DFT results

Calculations on BaGa in Cmcm with PBEsol yield a D(E) averaged from about 0.2 eV below to about 0.2 eV above EF of 1.083 states/eV per atom, a ⟨vF⟩ of 2.998 10⁵ m/s, a direction-averaged Drude plasma frequency of 3.140 eV and a (ρλ)_avg over directions of 17.39 10⁻¹⁶ Ω m².

Calculations on LaMnSbO6 in P312 (under biaxial strain of -1% in the (10-10) plane) with HSE06 yield a largest single-site spin moment (m_max) of 2.747 Bohr magnetons, a strain energy per atom of 2.040 meV atom⁻¹ and a half-trace of the in-plane stress tensor (compression negative) of -2.503 GPa.